Experimentally, LaIn3 (Pm-3m) has a formation enthalpy of -49.94 kcal/mol, or -0.5414 eV/atom (AuCu3 type, 298 K, DTA). We ran the RPA on formation and cohesion (on PBEsol's orbitals) on LaIn3 in Pm-3m (remark: from fcc In) and found that its energy of formation from the elements within the RPA is -0.54 eV atom⁻¹. When MoSi₂N₄ in P6₃/mmc, #194 is calculated with the RPA on formation and cohesion (on PBEsol's orbitals), the energy of formation from the elements within the RPA is -0.94 eV atom⁻¹ and the RPA cohesive energy is 5.85 eV atom⁻¹. We ran the RPA on formation and cohesion (on PBEsol's orbitals) on BaPtSi in P2₁3, #198 and found that its energy of formation from the elements within the RPA is -0.97 eV atom⁻¹. We ran the RPA on formation and cohesion (on PBEsol's orbitals) on CsSe₃Cl in P2, #3 and found that its energy of formation from the elements within the RPA is -0.84 eV atom⁻¹ and its RPA cohesive energy is 2.56 eV atom⁻¹.